Calculated properties

Q: What does r2SCAN give for substitutional cobalt on the hafnium site in Hf1 O2 (Pca21, No. 29) (remark: this charge state isn't settled)?
A: The Co local moment for q = +2 (PAW sphere) is 0.83 Bohr magnetons, the Co local moment for q = +1 (PAW sphere) is 1.30 Bohr magnetons, the Co local moment for q = -1 (PAW sphere) is 3.03 Bohr magnetons, the Co local moment for q = -2 (PAW sphere) is 2.69 Bohr magnetons and the Co local moment for q = -3 (PAW sphere) is 1.98 Bohr magnetons.